First-principles data

Rb₃Au₇ (Cmmm, #65) by HSEsol -> magnetic moment per atom 0.00 μ_B/atom
LiMn₂AsS (P4mm, #99) by r²SCAN -> magnetic moment per atom 0.00 μ_B/atom
TcO(SeO₄)·H₂O (C2, #5) by r²SCAN -> magnetic moment per atom 0.00 μ_B/atom
LiTiTe₂ (P3̄m1, #164) by r²SCAN+D4 -> magnetic moment per atom 0.25 μ_B/atom
BaCo2O3 (Imm2) by r²SCAN+U -> magnetic moment per atom 0.00 μ_B/atom
Ba₃VSiO₇ (P2₁, #4) by r²SCAN+U (remark: the magnetic order is undecided) -> magnetic moment per atom 0.08 μ_B/atom
ZnCoVO₄ (Imma, #74) by r²SCAN+U -> magnetic moment per atom 0.00 μ_B/atom
SmPd₅As (P4/mmm, #123) by PBE (remark: 4f moments left out) -> magnetic moment per atom 0.00 μ_B/atom
TiRuAs (P31m, #157) by r²SCAN+rVV10 -> magnetic moment per atom 0.00 μ_B/atom
Tm₃Lu₃AuBi₂ (P6̄2m, #189) by r²SCAN (remark: 4f moments left out) -> magnetic moment per atom 0.47 μ_B/atom
RbSbO₃ (Pn3̄, #201) by r²SCAN+rVV10 -> magnetic moment per atom 0.00 μ_B/atom
Cr₂NiP (I4̄, #82) by r²SCAN -> magnetic moment per atom 0.00 μ_B/atom
HgHI (P4/nmm, #129) by r²SCAN+D4 -> magnetic moment per atom 0.00 μ_B/atom
K₂CuMnF₆ (I4/mmm, #139) by r²SCAN -> magnetic moment per atom 0.40 μ_B/atom
CuVO2 (C2/c) by r²SCAN+U -> magnetic moment per atom 0.00 μ_B/atom
BiPt₂Te₃ (P3m1, #156) by optB86b-vdW -> magnetic moment per atom 0.00 μ_B/atom
Ca₃CrN₃ (Cmcm, #63) by PBE -> magnetic moment per atom 0.00 μ_B/atom
CeFeAu₆ (Fm3̄m, #225) by PBE -> magnetic moment per atom 0.00 μ_B/atom
KHS (P4/nmm) by r²SCAN -> magnetic moment per atom 0.00 μ_B/atom
GeH₂F₂ (Fmm2, #42) by rev-vdW-DF2 -> magnetic moment per atom 0.00 μ_B/atom
Ni3ZnN (Pm-3m) by r²SCAN -> magnetic moment per atom 0.00 μ_B/atom
LiCu₃SeS (P2₁, #4) by r²SCAN -> magnetic moment per atom 0.00 μ_B/atom
TiRuF₆ (R3̄, #148) by r²SCAN+rVV10 -> magnetic moment per atom 0.00 μ_B/atom
ZrFeBe₂ (R3̄m, #166) by r²SCAN -> magnetic moment per atom 0.40 μ_B/atom